Computed values

- TaMoO4 (I4_1md), (1 0 0) facet, 6.9 Å film: mBEEF (remark: doubtful: it includes the strain energy of another functional's geometry) E_surf 1.1 J/m²
- CrCo5 (Amm2), (0 1 0) facet, 6.1 Å film: DFT (r2SCAN) (remark: doubtful: it includes the strain energy of another functional's geometry) E_surf 2.6 J/m²
- LiBa2RuO6 (Fm-3m), (1 1 0) facet, 5.6 Å film: r2SCAN+D3(BJ)-ATM (remark: doubtful: it includes the strain energy of another functional's geometry) E_surf 0.8 J/m²
- Sc2IrCoGa4 (Amm2), (0 1 0) facet, 8.1 Å film: BLYP (remark: doubtful: it includes the strain energy of another functional's geometry) E_surf 1.2 J/m²
- TiCo5 (Cmmm), (1 0 0) facet, 7.0 Å film: MACE-MPA-0 (machine-learned potential) E_surf 2.6 J/m²
- Ir2Ni (Pnma), (0 0 1) facet, 7.9 Å film: hybrid DFT (HSE06) (remark: doubtful: it includes the strain energy of another functional's geometry) E_surf 2.6 J/m²
- BaMgAg (Pnma), (0 0 1) facet, 4.5 Å film: MACE-MPA-0 (machine-learned potential) E_surf 0.4 J/m²
- SrRu2GeAs (I4mm), (1 0 0) facet, 8.5 Å film: r2SCAN+rVV10 E_surf 1.8 J/m²
- ordered Ga0.5Al0.5As (P-3m1), (11-20) facet, 7.5 Å film: hybrid DFT (HSE06) (remark: doubtful: it includes the strain energy of another functional's geometry) E_surf 0.3 J/m²
- fcc thulium, (0 0 1) facet, 7.5 Å film: CHGNet 0.3.0 (machine-learned potential) E_surf 0.8 J/m²
- barium fluosilicate (BaSiF6) (R-3m), (11-20) facet, 7.2 Å film: hybrid DFT (HSE06) E_surf 0.2 J/m²
- hafnium digermanide (HfGe2) (P6_222), (0001) facet, 11.6 Å film: r2SCAN+SOC (remark: doubtful: it includes the strain energy of another functional's geometry) E_surf 1.7 J/m²
- TiRu3P2 (Pmc21), (010) surface, 20.4 Å film: DFT (LDA) (remark: doubtful: it includes the strain energy of another functional's geometry) E_surf 2.7 J/m²
- LaPt2ZnSi (P4/nmm), (1 0 0) facet, 8.4 Å film: r2SCAN+SOC (remark: doubtful: it includes the strain energy of another functional's geometry) E_surf 1.2 J/m²
- RbSb2Se4 (P-1), (1 1 0) facet, 10.6 Å film: PBEsol+D3 (remark: doubtful: it includes the strain energy of another functional's geometry) E_surf 0.4 J/m²
- Ag5Cu (Amm2), (0 1 0) facet, 8.4 Å film: DFT (PBEsol) E_surf 1.2 J/m²